Simulation summary

1. amorphous In-Ga-Zn-O (In:Ga:Zn = 2:1:1), O atom (bonded to 1 In, 1 Ga and 1 Zn; 3.82 Å from the defect) at interstitial H (charge -1; as a hydroxyl; nearest metals In at 2.6 Å, In at 2.6 Å, Ga at 2.6 Å, In at 3.0 Å and In at 3.1 Å): HSE06 on r²SCAN geometries (remark: such values missed their lab check; a learned potential made the glass; it may ionize in a larger cell; metals trap two of the electrons, and in HSE06 such forms are almost never as stable as charge +1; includes a lasting rearrangement of the glass) ¹⁷O quadrupolar coupling constant C_Q 5.67 MHz
2. gaseous MoCpMe, name: (cyclopentadienyl)(methyl)molybdenum: ωB97M-V without VV10//ωB97X-D3(BJ) dipole moment 1.49 D
3. zirconium boride (space group P6/mmm), Co interstitial migration: HSE06 on r²SCAN geometries (remark: not checked against measurements; a hybrid on so coarse a k-mesh is unreliable in a metal) activation energy for migration within the (001) plane 1.50 eV
4. gaseous InMe(O2CH)⁻, singlet, anion of: (formato)(methyl)indium: ωB97X-D3(BJ) zero-point energy correction 1.533 eV
5. polar orthorhombic (Pca21) HfO2 with Y on 6.25% of the cation sites and Ta on 6.25% of the cation sites, stress-free, one quasi-random Hf28Y2Ta2O64 cell, single domain, axis 1 the long one and 3 along the polarization as counted from fluorite: HSE06 (remark: not checked against measurements) elastic modulus C44 96 GPa, elastic modulus C55 88 GPa, elastic modulus C66 131 GPa
6. the gas-phase dissociative ionization e⁻ + Mn(MeCp) → Mn + MeCp⁺ + 2 e⁻: CCSD(T)//ωB97X-D3(BJ) (remark: not checked against measurements; a ground state's spin is unsure) 0 K thermochemical threshold energy 10.55 eV
7. baddeleyite-type hafnium dioxide, complex of In on the Hf site and an O vacancy defect (In<sub>Hf</sub>–Vac<sub>O</sub>), charge -1, on the O site with 3 Hf at 2.04 to 2.14 Å, atom: Hf with 6 O at 2.00 to 2.23 Å, 2.2 Å from the defect: PBEsol ΔSCF on r²SCAN geometries (remark: such values missed their lab check, which had only other elements; the frozen core may make Hf's shifts 10 to 20% too large) E<sub>B</sub>(Hf 4f) − E<sub>B</sub>(Hf 4f, perfect crystal) -0.42 eV
8. baddeleyite (zirconium oxide), complex of La on the Zr site and H at an interstitial site (La<sub>Zr</sub>–H<sub>i</sub>), charge -2, C1 symmetry, local vibrational mode: the 3rd highest of 3: PBEsol at r²SCAN's lattice vibrational wavenumber in the harmonic approximation using a cell with 72 sites and a single k point 891 cm^-1
9. gas-phase EI fragmentation pathway ReCl<sub>3</sub> + e⁻ → ReCl<sub>2</sub> + Cl⁺ + 2e⁻: r²SCAN-D4//ωB97X-D3(BJ) (remark: not checked against measurements) 0 K thermochemical threshold energy 16.52 eV
10. a shorted capacitor of tetragonal (P4mm) KNbO3 (001) between IrO2-ended SrIrO3(001) electrodes, 17 cation planes thick, ending in KO, cubic perovskite SrIrO3 strained to fit the film, abrupt single-domain model: r²SCAN+rVV10 (remark: not checked against measurements) minor principal strain imposed on the electrode to fit the film (positive in tension) 0.2 %, maximum in-plane principal strain applied to the electrode to match the film (positive for tension) 0.2 %
11. RhCl2⁺ formation from gas-phase RhHCl2 (e⁻ + RhHCl2 → RhCl2⁺ + H + 2e⁻): ωB97M-V//ωB97X-D3(BJ) (remark: not checked against measurements; a ground state's spin is unsure) 0 K thermochemical threshold energy 12.58 eV
12. tetragonal P42/nmc phase of HfO<sub>2</sub> with La on 6.25% of the cation sublattice, 1.56% of O sites vacant for charge compensation and a further 1.56% vacant without compensation, zero pressure, one Hf<sub>30</sub>La<sub>2</sub>O<sub>62</sub> SQS: GGA-PBEsol (remark: the same calculation in r2SCAN+rVV10 missed its lab check; the tetragonal cell is distorted, and is tetragonal only on average) tr(ε^S)/3 (static, relative) 35.0, lowest principal static κ at fixed strain 24.7, middle principal static relative permittivity at fixed strain 32.9, maximum principal value of the clamped static dielectric tensor (constant strain) 47.4
13. hydroxylated α-cristobalite SiO<sub>2</sub>(101) (4.9 OH/nm², single silanols), etch step (*O)3GeF + HF(g) → (*O)2GeF2 + *OH (HF breaking the Ge-O back bond; Ge in place of the reacting Si atom), cell area 1.63 nm²: r²SCAN+rVV10 d(Ge–F) of the new bond in the product 1.71 Å, d(O–H) of the new bond in the product 0.97 Å
14. *SiH<sub>2</sub>I<sub>2</sub> → *SiHI<sub>2</sub> + *H over Cu(111): optB88-vdW//rev-vdW-DF2 (remark: the same calculation in rev-vdW-DF2 missed its lab check; the barrier may be far too high, as the path may not begin at the reactant's lowest pose; it probably has a faster way to split; only an estimate, as no saddle converged; a reactant or product has no intact minimum) transition-state energy relative to the gas-phase reactant -1.38 eV
15. fluorine incorporated in place of oxygen in an amorphous oxide of In, Ga and Zn in the atomic ratio 4:2:3, mean value over the sites: HSE06 (remark: a learned potential made the glass; not checked against measurements; the sites that gave a value needn't be typical) incorporation energy of ½F<sub>2</sub> into the O vacancy (initial charge +2, final charge +1, Fermi energy at the CBM, negative if exothermic) -4.35 eV
16. gas-phase electron-impact dissociative ionization e + RhS<sub>2</sub> → RhS⁺ + S + 2e: B2GP-PLYP-D3(BJ)//ωB97X-D3(BJ) (remark: not checked against measurements; a ground state's spin is unsure; a species has a lower, rearranged form) 0 K thermochemical threshold energy 11.94 eV
17. an isolated pair of neutral Fe and La atoms, lowest electronic state found: scalar-relativistic r²SCAN ε<sub>HOMO</sub>(R = 0.3 Å) -2.46 eV, ε<sub>HOMO</sub>(R = 0.35 Å) -6.31 eV, ε<sub>HOMO</sub>(R = 0.4 Å) -5.06 eV, ε<sub>HOMO</sub>(R = 0.45 Å) -2.88 eV, ε<sub>HOMO</sub>(R = 0.5 Å) -3.30 eV, ε<sub>HOMO</sub>(R = 0.6 Å) -3.34 eV
18. Zr on pristine free-standing 1L h-BN (single atom), as adsorbed, periodic sheet model with 72 atoms: r²SCAN+rVV10 highest occupied molecular orbital (HOMO) energy with respect to the vacuum on the atom's side of the sheet -3.16 eV, E<sub>LUMO</sub> − E<sub>vac</sub> (atom side) -2.03 eV
19. bare TiN(100), surface Ti atom (bonded to H and 5 N; 0.1 Å below the adsorbate-free surface's top heavy atom) beside intact adsorbed SiH(NMe2)3, coverage 0.86 per nm²: r²SCAN+rVV10 titanium–hydrogen bond length 1.86 Å, shortest Ti–N bond length 2.05 Å, longest Ti–N bond length 2.23 Å
20. gaseous Ru(NH2)⁻, triplet, anion of: amidoruthenium: ωB97X-D3(BJ) (remark: a ground state's spin is unsure) harmonic frequency ω_1 (of 6 modes, lowest first) 377 cm^-1, harmonic frequency ω_2 (of 6 modes, lowest first) 519 cm^-1, harmonic frequency ω_3 (of 6 modes, lowest first) 669 cm^-1, harmonic frequency ω_4 (of 6 modes, lowest first) 1543 cm^-1, harmonic frequency ω_5 (of 6 modes, lowest first) 3473 cm^-1, harmonic frequency ω_6 (of 6 modes, lowest first) 3560 cm^-1
21. bare Pt(111), inhibitor layer of butylphosphonic acid (bound by BuPO3H2 → PC4H10O3* + ½ H2), 1.67 nm² cell: RPBE//r²SCAN+rVV10 (remark: r2SCAN+rVV10 missed its lab check on layers' densities and losses) differential reaction energy per molecule between coverages of 0 and 0.6 nm⁻² 0.94 eV, differential reaction energy per molecule between coverages of 0.6 and 1.2 nm⁻² 0.80 eV, differential reaction energy per molecule between coverages of 1.2 and 1.8 nm⁻² 0.73 eV, differential reaction energy per molecule between coverages of 1.8 and 2.4 nm⁻² 0.70 eV, differential reaction energy per molecule between coverages of 2.4 and 3 nm⁻² 0.57 eV, differential reaction energy per molecule between coverages of 3 and 3.6 nm⁻² 0.77 eV
22. the reaction 2 MoOCl3(g) + 2 SiH4(g) → Mo(s) + MoO2Cl2(g) + 2 SiCl2(g) + 4 H2(g): r²SCAN+rVV10//rev-vdW-DF2 (remark: this method missed its lab check, putting depositions too far uphill) ΔE<sub>el</sub> for the reaction 0.80 eV, thermodynamic driving force as ΔG of reaction at 200 °C, each gas at 1 bar -0.92 eV, thermodynamic driving force as ΔG of reaction at 300 °C, each gas at 1 bar -1.23 eV, thermodynamic driving force as ΔG of reaction at 400 °C, each gas at 1 bar -1.56 eV
23. the aqueous cleavage of the Si-O bond of Si(OSiH3)2F-OSiH3 (a cluster model of SiO2) by F⁻ with NH4⁺, 3 further explicit waters, etchant at 1 mol/L, its parts already together, associative path: LC-ωPBE-D3(BJ)/SMD//B3LYP-D4 (remark: this method missed its lab check) ΔG<sub>RC</sub> relative to isolated reactants (T = 25 °C) 17.8 kJ/mol, Gibbs free energy of the first transition state (Si-F bond formation) relative to the separated reactants at 25 °C 31.4 kJ/mol, relative Gibbs energy of intermediate 1 (adduct, 25 °C, separated reactants = 0) 11.0 kJ/mol, free energy of the second transition state (formation of the Si–O bond) relative to the isolated reactants at 25 °C 46.4 kJ/mol, Gibbs free energy of the second intermediate (adduct) relative to the separated reactants at 25 °C 38.2 kJ/mol, ΔG(TS3, 3 H transfers) vs. separated reactants at 25 °C 71.1 kJ/mol
24. In-Zn-O in the amorphous phase (In:Zn at. ratio 1:3), O atom (neighbours In at 2.08 Å (which has 5 O), Zn at 2.12 Å (5 O), Zn at 2.15 Å (4 O), In at 2.21 Å (5 O); 2.87 Å from the defect) at an O vacancy (charge +2; the missing O was bonded to 2 In and 2 Zn; nearest metals In at 1.6 Å, Zn at 2.8 Å, In at 2.8 Å, Zn at 3.2 Å and Zn at 3.2 Å): r²SCAN with a full core hole (remark: such values missed their lab check; a learned potential made the glass; includes a lasting rearrangement of the glass) ΔE<sub>onset</sub> (O K-edge XAS, relative to the same atom without the defect) -0.57 eV, centre-of-gravity shift of the O K-edge absorption spectrum with respect to the same atom in the defect-free cell -0.08 eV